At the r2SCAN+rVV10 level, a surface O atom (bonded to Hf, and to Cl of the adsorbate; 0.6 Å above the adsorbate-free surface's top heavy atom) beside reacted ClF3 (split into ClF (on O) and 2 × F (on Hf)) on bare monoclinic HfO2(001) (coverage 0.95 per nm²) (remark: the surface is metastable, as it has a lower form; other products may be lower) shows an interatomic distance between bonded O and Hf atoms of 2.15 Å and a substrate–adsorbate bond distance d(O–Cl) of 1.55 Å.